First-principles data

Compound, Case, Theory, Remark, Result
amorphous InGaZnO4, "reaction Ga-O + HF → Ga-F + H-O of one molecule with one Ga-O bond, mean over 3 typical bonds", r2SCAN+rVV10, this method missed its lab check on reaction energies; a learned potential made the glass; the search is unsure in glasses with a metal; many such bonds gave no path; at some sites the attacked bond doesn't fully break; at some sites it includes a lasting rearrangement of the glass, "reaction energy ΔE referenced to the isolated molecule and the bare glass, negative if favorable -0.48 eV"
"SiHMe3 adsorbed on Si(100)-(2×1), with one Cl on each dimer atom", "coverage 0.85 per nm², intact", ωB97M-V//r2SCAN+rVV10, not checked against measurements, ΔE_ads (negative means binding) -0.31 eV
"methylated amorphous SiO2 (a model of SiOCH), with 2.8 Si-CH3 and 1.4 OH per nm²", "bis(2,4-dimethylpentadienyl)ruthenium adsorbed on a full inhibitor layer of (dimethylamino)trimethylsilane (bound by SiMe3(NMe2) + H* → SiC3H9* + C2H7N; 0.7 per nm²), 1.45 nm² cell, gas at 10 Pa", transition-state theory on optB88-vdW//r2SCAN+rVV10, not checked against measurements; one patch of a glass that a learned potential made; the slab may have a lower form; with estimated vibrations, "log10 θeq of the intact molecule at 250 °C, neglecting reactions -7.2"
zinc-blende AsGa, "phosphorus at an interstitial site (P_i), charge +1", r2SCAN + T-matrix, not checked against measurements; the defect's scattering is probably a little low; a weak resonance can come from the cell's size, phonon-scattering resonance frequency f_res 1.2 THz
reaction Co(acac)3(g) + 2 SiH2I2(g) → CoSi2(s) + 2 CH3CCH(g) + 3 CH2CO(g) + 3 CO(g) + 7/2 H2(g) + 4 HI(g), acac: acetylacetonate, ωB97M(2) with measured sublimation enthalpies and rev-vdW-DF2's formation energy of the solid, the same calculation in ωB97M-V missed its lab check, ΔH(298 K) of reaction 12.51 eV
N at the S site of a free-standing 2H-phase Janus MoSSe monolayer, -, rev-vdW-DF2, not checked against measurements, charge-neutral formation energy with respect to N2 gas and α-sulfur 1.87 eV
second transition state of F⁻ attack on the Y2O3 model cluster YCl2(H2O)-OY(OH)2(H2O) in aqueous solution (Y–O cleavage pathway), "3 further explicit waters, etchant at 1 mol/L, a path on which the metal first binds the new group; at this point: Y-O breaks", B3LYP-D4/C-PCM, -, r(Y–O_leaving) 3.360 angstrom; imaginary frequency magnitude 88 cm⁻¹
"H-covered 4H-SiC(000-1) with bilayer steps, apart from the reacting sites", "reaction H2O(g) → OH* + H* (dissociative adsorption; OH goes to the Si atom and H to the C atom) at an atom of a step's edge and the lower terrace's nearest (bare Si and bare C), 2.62 nm² cell", HSE06-D3(BJ)//r2SCAN+rVV10, not checked against measurements, product energy referenced to the separated reactants -4.60 eV